Task: estimate the transition-state theory on rev-vdW-DF2//r2SCAN+rVV10 (no better than guessing on published processes) result for the initial uptake of bis(ethylcyclopentadienyl)ruthenium after the inhibitor (tert-butyl)(dimethylamino)dimethylsilane (100 Pa; a layer with a one-molecule gap in each cell wherever it stays, which leaves SiOCH with none) on uncovered Cu(111) compared with a SiOCH surrogate, methylated amorphous SiO₂ carrying 2.8 Si-bound CH₃ and 1.4 OH per nm² (precursor at 10 Pa) (remark: this method missed its lab check on sticking probabilities; first steps on ideal surfaces, not a film's selectivity; one patch of a glass that a learned potential made; the limits are for a further step that takes 1 s or no time; the slab may have a lower form; this approach missed its lab check on selectivity; uptake on Cu(111) may be too high; uptake on SiOCH may be too high).
Answer: lower bound on the orders of magnitude by which uptake is faster on Cu(111) than on SiOCH at 150 °C 12.1, lower bound on the orders of magnitude by which uptake is faster on Cu(111) than on SiOCH at 250 °C 11.2, lower bound on the orders of magnitude by which uptake is faster on Cu(111) than on SiOCH at 350 °C 8.9, upper limit of log10(R_Cu(111)/R_SiOCH) for uptake at 150 °C 17.2, upper limit of log10(R_Cu(111)/R_SiOCH) for uptake at 250 °C 13.0 and upper limit of log10(R_Cu(111)/R_SiOCH) for uptake at 350 °C 10.4